First-principles data

Q: What does r²SCAN+rVV10 give for Cd at the Al position (CdAl) (5-fold site) in Al2SiO5 (#58) (1 out of 8)?
A: The substitutional energy is 8.23 eV.

Q: What does BEEF-vdW give for Be substituting for Sn in Au5Sn (R32) (1 in 4) (remark: doubtful: it includes the strain energy of another functional's geometry)?
A: The substitutional energy is 0.70 eV.

Q: What does rev-vdW-DF2 give for Br substituting for Te in 1T-HfTe2 (P-3m1) (1 in 18)?
A: The substitutional energy is -0.83 eV.

Task: estimate the DFT (LDA) result for Au substituting for Pd in PtPdNi3 (C2/m) (1 in 6) (remark: doubtful: it includes the strain energy of another functional's geometry).
Answer: substitutional energy 0.33 eV

Q: What does DFT-PBEsol give for Ge at the Ga position (GeGa) (14-fold site) in Ga3RuY (#221) (1 out of 18)?
A: The substitutional energy is -0.38 eV.

Task: estimate the hybrid DFT (HSE06) result for Pb at the Sb position (PbSb) in silver antimony sulfide (#62) (1 out of 8) (remark: doubtful: it includes the strain energy of another functional's geometry).
Answer: substitutional energy 0.50 eV

Task: estimate the rVV10 result for Tc at the Os position (TcOs) in OsHCl6 (#12) (1 out of 4).
Answer: substitutional energy -1.19 eV

Task: estimate the SCAN+rVV10 result for I substituting for Se (site 2 of 2) in ZnIn2S2Se2 (P1) (1 in 10) (remark: doubtful: it includes the strain energy of another functional's geometry).
Answer: substitutional energy 1.40 eV

Q: What does DFT (r2SCAN) give for Mo substituting for Pt in L12 TiPt3 (Pm-3m) (1 in 24) (remark: doubtful)?
A: The substitutional energy is 0.84 eV.

Q: What does SevenNet-l3i5+D3(BJ) (machine-learned potential) give for F at the Cl position (FCl) in AuRb4I2Cl (#10) (1 out of 4)?
A: The substitutional energy is -0.93 eV.

Q: What does r²SCAN+D3(BJ)-ATM give for Hf at the In position (HfIn) in delafossite silver indium oxide (1 out of 7)?
A: The substitutional energy is -4.53 eV.

Task: estimate the hybrid DFT (HSE06) result for Bi at the Mg position (BiMg) in ordered Mg0.75Hg0.25S (#215) (1 out of 12).
Answer: substitutional energy 4.78 eV